formula  symmetry  case  theory  formation energy [eV per atom]  lab value
sodium carbide (Na<sub>2</sub>C<sub>2</sub>)  Pa-3  -  r2SCAN meta-GGA  0.1  Na2C2 (I41/acd): formation enthalpy = 4.1 kcal/mol
Na<sub>2</sub>Mo<sub>5</sub>O<sub>14</sub>  Immm  NSP calculation  r2SCAN meta-GGA  -2.1  -
LiBO  Pnma  -  DFT (PBE)  -1.3  -
RbAg<sub>2</sub>Br<sub>3</sub>  Cmc2<sub>1</sub>  -  r2SCAN+rVV10  -0.9  -
AgCrOF2  Pmma  -  DFT (PBE)  -1.6  -
Li<sub>7</sub>P<sub>5</sub>  Cm  -  LAK  -0.6  -
P2O2Cl2F2  P-1  -  r2SCAN+D4  -1.8  -
Lu3Ir7B2  R-3m  -  DFT (PBE)  -0.7  -